Task: estimate the DD-r2SCANH result for rhombohedral Co1 Ir3 Sb4 Se4 (space group R3).
Answer: theoretical VBM–CBM gap 1.3 eV

Q: What does PBEsol+DMFT give for Co2Al2GaSi (space group Imma)?
A: The maximum PM-phase persistent d-shell moment is 0.175 Bohr magnetons, the maximum instantaneous local moment of a d shell is 1.337 Bohr magnetons and the quasiparticle mass enhancement 1/Z is 1.300.

Q: What does HSE06 give for VGaF6 (space group R-3)?
A: The cell volume per atom is 13 Å^3/atom.

Q: What does LDA give for rhombohedral barium bismuthate (+2.25% equibiaxial strain in (11-20)) (remark: doubtful: the cells may differ in a second way, such as a distortion that only some of them made, so their differences needn't come from the stated change)?
A: The E_strained − E_unstrained is 0.399 meV atom⁻¹.

Task: estimate the r2SCAN result for monoclinic Be2 Cd1 S4 Zn1 (space group Pm).
Answer: average first-shell bond length around the S site 2.268 Å

Task: estimate the OFR2 result for orthorhombic Hf1 Pt2 V1 (space group Imma).
Answer: heat of formation -0.6 eV per atom

Task: estimate the GFN1-xTB (tight binding) result for rhombohedral Al1 Ga1 P2 (space group R3m).
Answer: cell volume per atom 22 Å^3/atom

Q: What does PBEsol give for triclinic Ag2 In2 S3 Se3 Zn2 (space group P1) (remark: doubtful: it relaxed to a cell whose proportions differ from the given one's by over 8%)?
A: The cell volume per atom is 24 Å^3/atom.